Calculated properties

CsBaTaWO₆ [F4̄3m]; r2SCAN, for the best-conducting or the mean polarisation (remark: above a zero of ε1 at 0.70 eV that is too damped to count); lowest plasmon energy ħω_p (highest-conductivity or averaged polarization) 1.85 eV
TmPd₂Sn [Fm3̄m]; r2SCAN, for the best-conducting or the mean polarisation (remark: above a zero of ε1 at 1.24 eV that is too damped to count); lowest plasmon energy ħω_p (highest-conductivity or averaged polarization) 13.08 eV
Li₂BaY₄Te₆ [P3m1]; r2SCAN, for the best-conducting or the mean polarisation (remark: above a zero of ε1 at 0.52 eV that is too damped to count); lowest plasmon energy ħω_p (highest-conductivity or averaged polarization) 13.87 eV
Sn₂SbTe [R3̄m]; r2SCAN, for the best-conducting or the mean polarisation (remark: above a zero of ε1 at 0.92 eV that is too damped to count); lowest plasmon energy ħω_p (highest-conductivity or averaged polarization) 15.11 eV
Ca₂CoH₆ [Fm3̄m]; r2SCAN, for the best-conducting or the mean polarisation (remark: above a zero of ε1 at 0.37 eV that is too damped to count); lowest plasmon energy ħω_p (highest-conductivity or averaged polarization) 1.50 eV
Rb₁₂WO₆ [R3̄]; r2SCAN, for the best-conducting or the mean polarisation; lowest plasmon energy ħω_p (highest-conductivity or averaged polarization) 1.97 eV
TbCu₄Au [F4̄3m]; r2SCAN, for the best-conducting or the mean polarisation (remark: above a zero of ε1 at 1.64 eV that is too damped to count); lowest plasmon energy ħω_p (highest-conductivity or averaged polarization) 10.26 eV
Cs₁₄Rb₄O₇ [P3̄], wavelength: 633, thickness: 10; r2SCAN, for the best-conducting or the mean polarisation; lowest plasmon energy ħω_p (highest-conductivity or averaged polarization) 1.23 eV; photon energy at which the interband ε2 reaches 1 for the best-conducting or the mean polarization 0.50 eV
Nd₂BiHfO₄ [P4/mmm]; r2SCAN, for the best-conducting or the mean polarisation; lowest plasmon energy ħω_p (highest-conductivity or averaged polarization) 2.04 eV
Ta₂Zn₃Al₁₄Si [P4/mmm]; r2SCAN, for the best-conducting or the mean polarisation; lowest plasmon energy ħω_p (highest-conductivity or averaged polarization) 16.88 eV
NaLi3Cu2Sn2 [P3m1]; r2SCAN, for the best-conducting or the mean polarisation (remark: above a zero of ε1 at 3.06 eV that is too damped to count); lowest plasmon energy ħω_p (highest-conductivity or averaged polarization) 11.68 eV
Sr₇LaPt₂ [Cmmm]; r2SCAN, for the best-conducting or the mean polarisation (remark: above a zero of ε1 at 3.69 eV that is too damped to count); lowest plasmon energy ħω_p (highest-conductivity or averaged polarization) 7.49 eV
PtAuTe₄ [P3̄m1]; r2SCAN+rVV10, for the best-conducting or the mean polarisation (remark: above a zero of ε1 at 5.96 eV that is too damped to count); lowest plasmon energy ħω_p (highest-conductivity or averaged polarization) 18.27 eV
L12 ZrIr3 [Pm-3m]; r2SCAN, for the best-conducting or the mean polarisation (remark: above a zero of ε1 at 1.02 eV that is too damped to count); lowest plasmon energy ħω_p (highest-conductivity or averaged polarization) 13.56 eV
CaTi₃N₄ [P6₃/mmc]; r2SCAN, for the best-conducting or the mean polarisation; lowest plasmon energy ħω_p (highest-conductivity or averaged polarization) 1.86 eV
Na₃SnBi₂ [Imma]; r2SCAN+rVV10, for the best-conducting or the mean polarisation (remark: above a zero of ε1 at 0.25 eV that is too damped to count); lowest plasmon energy ħω_p (highest-conductivity or averaged polarization) 3.64 eV